Ti2S (Pnnm, no. 58) | r²SCAN | principal plasma energy ratio ħω_p,mid/ħω_p,max 0.75 | solar absorptivity of a planar surface 43 % | luminous transmittance in daylight (10 nm film) 22 % | −ε′/ε″ (633 nm) 0.01 | reflectivity R(λ = 633 nm) 56 % | 633 nm reflectivity contrast between light polarizations 4 points
Ti3AlO (Cmcm, no. 63) | r²SCAN | principal plasma energy ratio ħω_p,mid/ħω_p,max 0.65 | solar absorptivity of a planar surface 45 % | luminous transmittance in daylight (10 nm film) 23 % | −ε′/ε″ (633 nm) 0.00 | reflectivity R(λ = 633 nm) 52 % | 633 nm reflectivity contrast between light polarizations 5 points
Ta2Ge (Pnma) | r2SCAN+rVV10 | principal plasma energy ratio ħω_p,mid/ħω_p,max 0.97 | solar absorptivity of a planar surface 43 % | luminous transmittance in daylight (10 nm film) 20 % | −ε′/ε″ (1550 nm) 0.00 | reflectivity R(λ = 1550 nm) 65 % | 1550 nm reflectivity contrast between light polarizations 11 points
Ba2InO (Cmcm) | r2SCAN+rVV10 | principal plasma energy ratio ħω_p,mid/ħω_p,max 0.38 | solar absorptivity of a planar surface 53 % | luminous transmittance in daylight (200 nm film) 0.00 % | −ε′/ε″ (555 nm) 0.18 | reflectivity R(λ = 555 nm) 49 % | 555 nm reflectivity contrast between light polarizations 18 points
La8Ge5Te (I-4) | r²SCAN | principal plasma energy ratio ħω_p,mid/ħω_p,max 0.79 | solar absorptivity of a planar surface 54 % | luminous transmittance in daylight (10 nm film) 32 % | −ε′/ε″ (633 nm) 0.00 | reflectivity R(λ = 633 nm) 43 % | 633 nm reflectivity contrast between light polarizations 1 points
Y2In (P6_3/mmc, no. 194) | r2SCAN+rVV10 | principal plasma energy ratio ħω_p,mid/ħω_p,max 0.87 | solar absorptivity of a planar surface 48 % | luminous transmittance in daylight (10 nm film) 32 % | −ε′/ε″ (633 nm) 0.02 | reflectivity R(λ = 633 nm) 50 % | 633 nm reflectivity contrast between light polarizations 2 points
BaPdIn2 (Cmcm, no. 63) | r2SCAN+rVV10 | principal plasma energy ratio ħω_p,mid/ħω_p,max 0.93 | solar absorptivity of a planar surface 41 % | luminous transmittance in daylight (10 nm film) 32 % | −ε′/ε″ (633 nm) 0.20 | reflectivity R(λ = 633 nm) 51 % | 633 nm reflectivity contrast between light polarizations 16 points
TaW3 (Immm, no. 71) | r2SCAN+rVV10 | principal plasma energy ratio ħω_p,mid/ħω_p,max 0.99 | solar absorptivity of a planar surface 37 % | luminous transmittance in daylight (10 nm film) 20 % | −ε′/ε″ (1064 nm) 0.30 | reflectivity R(λ = 1064 nm) 68 % | 1064 nm reflectivity contrast between light polarizations 3 points
Ho2Ni2Al (Immm) | r²SCAN | principal plasma energy ratio ħω_p,mid/ħω_p,max 0.76 | solar absorptivity of a planar surface 39 % | luminous transmittance in daylight (10 nm film) 25 % | −ε′/ε″ (633 nm) 0.11 | reflectivity R(λ = 633 nm) 56 % | 633 nm reflectivity contrast between light polarizations 7 points
tetradymite-type Hf2PTe2 (R-3m, no. 166) | r2SCAN+rVV10 | principal plasma energy ratio ħω_p,mid/ħω_p,max 1 | solar absorptivity of a planar surface 57 % | luminous transmittance in daylight (10 nm film) 39 % | −ε′/ε″ (633 nm) 0.00 | reflectivity R(λ = 633 nm) 32 % | 633 nm reflectivity contrast between light polarizations 17 points
NdNi2Si2 (I4/mmm, no. 139) | r2SCAN+rVV10 | principal plasma energy ratio ħω_p,mid/ħω_p,max 0.79 | solar absorptivity of a planar surface 44 % | luminous transmittance in daylight (10 nm film) 46 % | −ε′/ε″ (633 nm) 0.07 | reflectivity R(λ = 633 nm) 45 % | 633 nm reflectivity contrast between light polarizations 5 points
TmLu2Fe9 (R-3m, no. 166) | r²SCAN | principal plasma energy ratio ħω_p,mid/ħω_p,max 1 | solar absorptivity of a planar surface 41 % | luminous transmittance in daylight (10 nm film) 22 % | −ε′/ε″ (633 nm) 0.08 | reflectivity R(λ = 633 nm) 57 % | 633 nm reflectivity contrast between light polarizations 0 points